r2SCAN+rVV10 with HSE06 band edges predicts that P42/mnm IrO2(110) on P4/mmm K2PdCl4(001) (remark: this method failed a lab check: a barrier's change between two metals on one substrate) has an n-type SBH of 2.17 eV and a p-type SBH of 0.88 eV. r2SCAN with HSE06 band edges predicts that the Lu–AlP(001) interface (remark: this method failed a lab check: a barrier's change between two contacts on one III–V crystal; this method failed a lab check: a barrier's change between two nitrides or other such compounds on Si or Ge) has an n-type SBH of 0.41 eV and a p-type SBH of 1.85 eV. r2SCAN+rVV10 with HSE06 band edges predicts that the LaRh2(110)/Th3Sb4(110) interface (remark: this method failed a lab check: a barrier's change between two metals on one substrate) has an n-type SBH of -0.03 eV and a p-type SBH of 0.16 eV. r2SCAN with HSE06 band edges predicts that the RhBi–SiGe(110) interface (remark: this method failed its lab check) has an n-type SBH of 0.89 eV and a p-type SBH of 0.14 eV. r2SCAN with HSE06 band edges predicts that TiOs on InAlP2(001) (remark: this method failed its lab check) has an n-type SBH of 0.97 eV and a p-type SBH of 1.26 eV. r2SCAN+rVV10 with HSE06 band edges gives Au(111) on BaWO4(001) (scheelite structure) an n-type SBH of 3.02 eV. r2SCAN with HSE06 band edges gives the Sc5Si3–InGaAs2(001) interface (remark: this method failed its lab check) an n-type SBH of -0.17 eV and a p-type SBH of 0.68 eV. r2SCAN+rVV10 with HSE06 band edges gives TiN(100)/1L h-BN an n-type SBH of 1.308 eV and a p-type SBH of 4.313 eV. r2SCAN with hybrid band edges gives amorphous Nb0.8Pr0.2O2.3/GaN (remark: a learned potential made the glass; this method failed a lab check: barrier for electrons; 4f levels left out) an electron tunneling barrier of 1.241 eV. r2SCAN+rVV10 with HSE06 band edges gives AgMg(110) on ZrO2(−111) (baddeleyite structure) an n-type SBH of 1.06 eV. r2SCAN with HSE06 band edges gives the Y5Si3–InAs(001) interface (remark: this method failed its lab check) an n-type SBH of -0.76 eV and a p-type SBH of 1.01 eV. r2SCAN+rVV10 with HSE06 band edges predicts that the FeNi3(110)/AgSbF6(110) interface (remark: this method failed a lab check: a barrier's change between two metals on one substrate) has an n-type SBH of 1.55 eV and a p-type SBH of 1.79 eV. r2SCAN with HSE06 band edges gives the PdSb–GaN(000-1) interface (remark: this method failed its lab check) an n-type SBH of 1.61 eV and a p-type SBH of 1.54 eV. r2SCAN+rVV10 with HSE06 band edges predicts that the ZrC(100)/InGaN2(010) [wurtzite (10-10)] interface (remark: this method failed a lab check: a barrier's change between two metals on one substrate) has an n-type SBH of -0.49 eV and a p-type SBH of 2.09 eV. r2SCAN with HSE06 band edges predicts that the C49-TiSi2–BP(001) interface (remark: this method failed a lab check: a barrier's change between two contacts on one III–V crystal; this method failed a lab check: a barrier's change between two nitrides or other such compounds on Si or Ge) has an n-type SBH of 0.94 eV and a p-type SBH of 1.00 eV. r2SCAN with HSE06 band edges gives Y3Si5 on Si(001), with segregated Ba (remark: this method failed its lab check) an n-type SBH of 0.45 eV and a p-type SBH of 0.66 eV.